Computed values

Q: What does PBEsol give for a Na atom occupying a La lattice site (NaLa) in T′-La₂CuO₄ (on 1 of 10 sublattice sites)?
A: The ΔE_sub is 8.6 eV.